isolated Al adatom on Au(100) by r2SCAN+rVV10 -> minimum adatom–Au distance in the ground-state adsorption geometry 2.47 Å, had at the global-minimum site (zero at the clean surface's outermost atom) 1.17 Å, Bader charge in the most favourable adsorption site 1.67 e, unsigned Hirshfeld spin moment of the adatom in its ground-state adsorption site 0.00 μB